According to PBEsol on r²SCAN geometries, an Ru atom inserted into amorphous La<sub>2</sub>Hf<sub>2</sub>O<sub>7</sub> (in the 0 charge state, mean over the most stable site of each cell) (remark: not checked against measurements; a learned potential made the glass) has a solution energy relative to bulk Ru of 2.76 eV and a solution energy referenced to the isolated Ru atom of -5.01 eV.
At the r2SCAN level, silicon at the Σ5 (210)[001] symmetric tilt grain boundary in fcc iridium (solute on the Ir site 1.2 Å away from the interface plane, boundary area of 0.83 nm² per solute atom) (remark: this method missed its lab check) shows a dopant or impurity segregation energy, bulk Ir substitutional site as zero (negative if trapped) of -1.28 eV.
At the RPBE on rescaled r²SCAN geometries level, helium diffusing interstitially in Ru<sub>2</sub>Al<sub>3</sub> in I4/mmm, no. 139 (remark: not checked against measurements; reaching this path from the most stable site may cost more) shows an energy barrier to diffusion parallel to the (001) plane uncorrected for zero-point vibrations of 0.37 eV and a migration energy E<sub>m</sub> within the (001) plane including r2SCAN ZPE of 0.34 eV.
At the ωB97X-D3(BJ) level, the TS for gas-phase protolytic ligand exchange between TaI5 and (CH3)2NNH2 forming Ta(CH3N(CH3)NH)I4 with release of HI (singlet path, step 1 of 2) shows a H–I separation for the bond created by the reaction of 2.13 Å and a Mayer bond order for the hydrogen–iodine bond established in the course of the reaction of 0.44.
According to rev-vdW-DF2, AlH(CH3) adsorbed on Al-terminated γ-TiAl(110) precovered with 3.7 CH3CH(CH3)O per nm² (surface cell area 1.37 nm²) (remark: the layer rearranges into a higher form than its reference, and a lower one may exist; the search may have missed a lower arrangement of the layer) has a minimum Al(ads)-Al(surf) bond distance of 2.66 Å, a shortest interfacial Al–Ti bond, adsorbate Al to surface Ti of 2.77 Å, a shortest interfacial H–Ti bond, adsorbate H to surface Ti of 1.87 Å, an aluminum–carbon bond length in the adsorbate of 1.99 Å, a carbon–hydrogen bond length in the adsorbate of 1.10 Å and an aluminum–hydrogen bond length in the adsorbate of 1.87 Å.
At the r²SCAN-D4//ωB97X-D3(BJ) level, the gas-phase dissociation B(NH2)(NHtBu)2 → B(NH2)(NHtBu) + NHtBu (remark: not checked against measurements) shows a bond dissociation energy D_0 of 4.54 eV.
According to r2SCAN, Ga-site-doped GaP (F-43m) with 3.9×10²⁰ Sn atoms per cm³ (1.56% of that sublattice) (without spin-orbit coupling, periodic arrangement of neutral dopant atoms, undoped bulk r2SCAN cell dimensions) (remark: the same calculation in HSE06 missed its lab check; the sampled k-points may miss some valleys) has an electron optical mass in the jellium-doped pure host at equal carrier density of 0.396 mₑ and a bare free-carrier plasmon energy of the impurity-free host with the same number of added electrons in jellium of 1.16 eV.
At the r²SCAN-D4/SMD//B3LYP-D4 level, the oxidation of the Si–C bond in low-k OSG (modeled as a Si(OH)F<sub>2</sub>-CH<sub>3</sub> cluster) by H<sub>2</sub>O<sub>2</sub> in water (3 extra explicit H2O, [etchant] = 1 M, multistep oxidation, not the lowest path found) (remark: this method missed its lab check) shows an overall free-energy barrier ΔG‡ (25 °C, largest climb from the reactants or any earlier minimum) of 92.5 kJ/mol.
According to r²SCAN+rVV10, the etch step (*O)3Si(OCH3) + HF(g) + H2O(g) → (*O)3SiF + CH3OH(g) + H2O(g) (HF replacing OCH3, with H2O as the proton's relay) on α-cristobalite SiO<sub>2</sub>(101) with 4.9 OCH<sub>3</sub> per nm² (1.63 nm² surface cell) has a zero-point energy term ΔZPE in the reaction barrier from the adsorbed state of -0.03 eV, a transition-state ZPVE relative to that of the separated reactants of 0.17 eV, a zero-point correction ΔE<sub>ZPE</sub> to the adsorption energy of the co-adsorbed reactant pair of 0.19 eV and a zero-point contribution to ΔE<sub>rxn</sub> from separated reactants to separated products of 0.05 eV.
At the r²SCAN ΔSCF on r²SCAN+rVV10 geometries level, a surface Ru atom (bonded to H, O and 9 Ru, and to O of the adsorbate; 1.1 Å below the adsorbate-free surface's top heavy atom) beside the adsorbed product of the step MeOH → OMe* + H* (MeOH dissociates at a bond to H) on Ru(0001)-p(2×2)-O (θ = 1/4, hcp sites) (surface concentration Γ = 0.99 nm⁻²) (remark: the product may have lower forms) shows a Ru 3d5/2 core-level binding energy (CLBE, Fermi-level reference, aligned to one measured peak) of 280.27 eV, a ΔBE(Ru 3d5/2) vs. the substrate peak of 0.27 eV, a ΔBE_initial(Ru 3d5/2) vs. substrate peak of 0.35 eV and a core-hole screening contribution to the Ru 3d5/2 BE shift relative to the substrate signal of -0.08 eV.
According to r²SCAN+rVV10, monolayer MoSe<sub>2</sub> with an adsorbed Al_2 cluster (most stable isomer lying flat on the surface) has a shortest Al-Al distance in the cluster of 2.73 Å, a shortest distance to a surface Se atom of 2.61 Å, a total Bader charge of the cluster of 1.28 e, a cluster net spin magnetic moment from Hirshfeld analysis of 0.0 Bohr magnetons and an energy to detach the cluster from the support with its shape held frozen (positive if bound) of 1.53 eV.
According to BEEF-vdW on rev-vdW-DF2 geometries, an ordered monolayer of the thiol C18H38S (R-SH → RS* + ½ H2, R = octadecyl) on clean Cu(110) (Γ = 5.58 molecules nm⁻², 1/cell) (remark: not checked against measurements) has a work function Φ of the uncoated substrate of 4.65 eV.
According to r2SCAN, silicon at the aluminum position paired with carbon at the nitrogen position in wurtzite aluminium nitride in P6<sub>3</sub>mc, no. 186 (charge 0, Cs symmetry, atom: the defect's C, with 1 Si and 3 Al as neighbours) has an ω<sub>E</sub> (stiffest axis, all other atoms clamped) of 855 cm^-1, a single-atom vibrational frequency along the axis of intermediate stiffness with all other atoms frozen of 730 cm^-1 and a lowest principal Einstein frequency of the atom with the rest of the lattice held fixed of 704 cm^-1.
According to ωB97X-D3(BJ), the transition state of the gas-phase ligand exchange Ni(tmeda)Cl2 + SiH(CH3)3 → NiH(tmeda)Cl + SiCl(CH3)3 (triplet path; tmeda: tetramethylethylenediamine) has an imaginary frequency magnitude of 105 cm^-1, a length of the extra nickel-silicon bond connecting the two reaction partners of 2.81 Å, a Ni–Si Mayer BO (additional inter-reactant bond) of 0.21, a Hirshfeld partial charge summed over the first reactant's atoms of 0.09 e and a fragment spin population of reactant 1 of 1.89.
At the r2SCAN level, an oxygen–hafnium divacancy in baddeleyite-type hafnium dioxide (O site with 3 Hf ligands, mean bond length 2.08 Å, net spin moment 0 μB when the charge is -2 and 1 μB when it is -3, metastable geometry at charge -2) (remark: such barriers missed their lab check, and real ones can be far lower) shows a classical barrier to electron trapping by the defect in charge state -2, from configuration-coordinate curves of 0.09 eV and a Marcus barrier height for electron trapping at the defect with charge -2 of 0.10 eV.
At the RPBE on rescaled r²SCAN geometries level, the Al–N complex, with Al substituting for Si and N sitting off-center in the Ni vacancy, in nickel monosilicide in Pnma, no. 62 (MnP prototype, 96 sites in the supercell, d = 1.90 Å, site distance 2.26 Å, common host neighbours: 1, 2 Si + 1 Ni around N) (remark: not checked against measurements; may include binding to the vacancy beside N; the interaction reaches far, so further shells and periodic images may matter) shows an E<sub>b</sub> (positive if bound) of 0.377 eV.